A sheet of aluminium oxychloride (AlOCl) in No. 29 (1-layer-thick film) was studied in rVV10, where its mean electron mass equals 0.50 electron masses.

Within r²SCAN, the neutral K vacancy (next to 2 F and 4 H) in K4H3F in No. 221 (32 atoms/cell) is found to have a mean outward shift of the defect site's first shell of neighbours of 0.178 Å and a largest shift of a host atom of 0.227 Å.

Within r²SCAN, the neutral As vacancy (next to 3 Cu) in Sr2AgCuAs2 in No. 187 (24 atoms/cell) (remark: doubtful: the moment doesn't fit the electron count, so bands are partly filled on this k-mesh) is found to have a net spin moment of the cell of 0.547 μB and a largest spin moment on one atom of 0.026 μB.

Ge substituting for Pd in delta-Pd2Al3 in P-3m1 (5.56% Ge) was studied in MS1, where its density of states within about 0.4 eV of the Fermi level equals 0.217 states/eV per atom.

Within r2SCANh+SOC, RbKAuP in No. 40 is found to have a theoretical widest gap near the Fermi level of 1.539 eV and a theoretical gap between filled and empty levels of 1.539 eV.

Within HSE, LuZn2 in No. 74 (remark: doubtful: it includes the strain energy of another functional's geometry) is found to have an energy of formation of -0.37 eV per atom.

Ni3PtCu12 in No. 229 was studied in BEEF-vdW (remark: doubtful: it includes the strain energy of another functional's geometry), where its energy of formation equals 0.00 eV per atom.

Cl-site Br in a sheet of lithium hafnium chloride (Li2HfCl6) (site fraction 1/24) was studied in r²SCAN, where its theoretical widest gap near the Fermi level equals 4.482 eV and its theoretical gap between filled and empty levels equals 4.482 eV.

Ir-site Cu (site 1 of 3) in Ir3PtGe4 in No. 6 (site fraction 1/12) was studied in HSE, where its density of states within about 0.4 eV of the Fermi level equals 0.161 states/eV per atom.

Within GGA-PBEsol, the (11-20) surface of CsGeBiBr6 in P312 (7.3 Å film) is found to have an ionization potential of 6.49 eV.

Se-site Sb (site 3 of 3) in Sr4SSe3 in No. 13 (site fraction 1/12) was studied in HSE, where its theoretical widest gap near the Fermi level equals 1.259 eV, its theoretical gap between filled and empty levels equals 0.707 eV, its net spin moment of the cell equals 1 μB and its largest spin moment on one atom equals 0.534 μB.

Within LDA, As-site Nb (3-fold site) in alpha-arsenic tritelluride (site fraction 1/12) (remark: doubtful) is found to have a net spin moment of the cell of 0.463 μB and a largest spin moment on one atom of 0.196 μB.